| Formula | Case | Method | Remark | Result |
|---|---|---|---|---|
| N_O point defect close to the interface of amorphous SiO2 on amorphous InGaZnO4 | 6.5 Å into the a-InGaZnO4 from interface 1 | DFT (r2SCAN) | one site in one model; a metastable level in HSE06; the glass itself may hold the carrier; the same calculation in HSE06 missed its lab check | 0/-1 trap level above the valence band edge of amorphous InGaZnO4 0.92 eV |
| O_i point defect near the interface of a-Al2O3 on a-InGaZnO4 | z = 4.4 Å into a-InGaZnO4 (z = 0 at interface 1), nearest bonded atoms 2 O at q = +2, 2 Ga and 1 Zn at q = -2 | hybrid DFT (HSE06) | one site in one model; the glass itself may hold the carrier; includes a wider rearrangement of the stack; the defect moves or rebonds away from this site; its depth differs with its charge; this method missed its lab check | +2/0 trap level above the valence band edge of amorphous InGaZnO4 0.91 eV; conduction band minimum of amorphous InGaZnO4 minus the (+2/0) charge transition level 1.71 eV; +2/0 trap level above the valence band edge of amorphous Al2O3 0.50 eV; conduction band minimum of amorphous Al2O3 minus the (+2/0) charge transition level 4.94 eV |